Calculated properties

Calculations on the (011) surface of MnNbF6 (space group P-1) (a half layer of F termination above 2 F and MnNb) with r2SCAN+U yield a position of filled surface states above the valence band edge of 0.29 eV and an average surface stress (fxx + fyy)/2 (positive in tension) of 0.1 N/m.
With DFT (r2SCAN), we obtain for the (112) surface of TiGeO4 (space group I-4m2) (2 O termination above TiGe) a position of filled surface states above the valence band edge of 0.13 eV and an average surface stress (fxx + fyy)/2 (positive in tension) of -3.6 N/m.
With DFT (r2SCAN), we obtain for the (001) surface of Nb2P4O15 (space group P2_1) (O termination above O, O, O and Nb) a position of filled surface states above the valence band edge of 1.06 eV, an energy separation of unfilled surface states below the conduction-band bottom of 0.23 eV and an average surface stress (fxx + fyy)/2 (positive in tension) of 0.5 N/m.
With r2SCAN+rVV10, we obtain for the (10-11) surface of Cs6K3AlSb4 (space group P6_3/mmc) (a half layer of K termination above a half layer of Sb, a half layer of K and Cs) a position of filled surface states above the valence band edge of 0.25 eV, an energy separation of unfilled surface states below the conduction-band bottom of 0.44 eV and an average surface stress (fxx + fyy)/2 (positive in tension) of 0.1 N/m.
Calculations on the (20-1) surface of RbNdW2O8 (space group C2/c) (O (out of 3 O) termination above 2 O (out of 3 O), W, O, RbNd, O, W, 3 O, 3 O and W) with DFT (r2SCAN) (remark: 4f levels left out) yield a position of filled surface states above the valence band edge of 0.15 eV and an average surface stress (fxx + fyy)/2 (positive in tension) of 0.6 N/m.
Calculations on the (010) surface of (H3O)Al(H5O2)F5·2H2O (space group Pc) (AlF4 termination above 6 H) with r2SCAN+rVV10 yield a position of filled surface states above the valence band edge of 0.10 eV and an average surface stress (fxx + fyy)/2 (positive in tension) of 0.5 N/m.
Calculations on the (010) surface of LaAuO3 (space group Pbcm) (LaO2 termination above Au) with DFT (r2SCAN) yield a position of filled surface states above the valence band edge of 0.18 eV and an average surface stress (fxx + fyy)/2 (positive in tension) of 1.5 N/m.
With r2SCAN+rVV10, we obtain for the (10-1) surface of C16H6O8Zn2 (space group C2/c) (ending in O over CO and H) a position of filled surface states above the valence band edge of 1.55 eV and an average surface stress (fxx + fyy)/2 (positive in tension) of 0.3 N/m.
With DFT (r2SCAN), we obtain for the (10-1) surface of Ba2P6O17 (space group P2_1) (O (out of BaO) termination above a half layer of O, a half layer of O, P, O, Ba (out of BaO) and O) a position of filled surface states above the valence band edge of 1.20 eV, an energy separation of unfilled surface states below the conduction-band bottom of 1.10 eV and an average surface stress (fxx + fyy)/2 (positive in tension) of 0.4 N/m.
Calculations on the (110) surface of Fe2TeO6 (iron tellurate) (space group P4_2/mnm) (3 O termination above Fe4Te2O6) with r2SCAN+U yield a position of filled surface states above the valence band edge of 0.70 eV, an energy separation of unfilled surface states below the conduction-band bottom of 0.45 eV and an average surface stress (fxx + fyy)/2 (positive in tension) of 0.8 N/m.
Calculations on the (100) surface of HP2-silicon disulfide (space group P2_1/c) (2 S termination above Si) with DFT (r2SCAN) yield a position of filled surface states above the valence band edge of 0.43 eV and an average surface stress (fxx + fyy)/2 (positive in tension) of 0.0 N/m.
With DFT (r2SCAN), we obtain for the (010) surface of Ba3Ga10GeO20 (space group C2/m) (ending in 2 O over 2 Ga) a position of filled surface states above the valence band edge of 0.58 eV, an energy separation of unfilled surface states below the conduction-band bottom of 0.13 eV and an average surface stress (fxx + fyy)/2 (positive in tension) of -0.9 N/m.
Calculations on the (110) surface of Mg2SnO4 (magnesium orthostannate) (space group P4_122) (a half layer of Mg termination above MgO2) with DFT (r2SCAN) yield a position of filled surface states above the valence band edge of 0.60 eV and an average surface stress (fxx + fyy)/2 (positive in tension) of 0.5 N/m.
Calculations on the (021) surface of MnSc2TeO8 (space group Cmmm) (a half layer of TeO2 termination above O) with r2SCAN+U yield a position of filled surface states above the valence band edge of 0.29 eV, an energy separation of unfilled surface states below the conduction-band bottom of 0.23 eV and an average surface stress (fxx + fyy)/2 (positive in tension) of -0.6 N/m.
With DFT (r2SCAN), we obtain for the (101) surface of LaCuOTe (space group P4/nmm) (ending in Te over CuO) a position of filled surface states above the valence band edge of 0.36 eV and an average surface stress (fxx + fyy)/2 (positive in tension) of 0.5 N/m.
Calculations on the (100) surface of AlVO4 (space group C2221) (ending in Al over 2 O) with DFT (r2SCAN) yield a position of filled surface states above the valence band edge of 0.37 eV, an energy separation of unfilled surface states below the conduction-band bottom of 0.63 eV and an average surface stress (fxx + fyy)/2 (positive in tension) of 0.4 N/m.